Computed values

| compound | space group | case | method | remark | result |
|---|---|---|---|---|---|
| InAlS3 | P63/mmc | neutral Li interstitial, 30-atom cell, from the pure elements | PBE | doubtful: it includes the strain energy of another functional's geometry | formation energy -0.14 eV |
| TaCu | R-3m | neutral H interstitial, 32-atom cell | PBEsol | - | density of electronic states g(E) within roughly 0.4 eV on either side of the Fermi level 0.716 states/eV per atom |
| orthorhombic WMoSe4 (tungsten molybdenum selenide) | Pmma | 2D sheet, 3 monolayers | PET-MAD-S 1.6+D3(BJ) (machine-learned potential) | - | cleavage energy 0.47 J/m² |
| orthorhombic Ge1 O4 Sn1(010) | P21212 | slab thickness = 7.7 Å | PBE | - | VBM depth below vacuum 7.37 eV |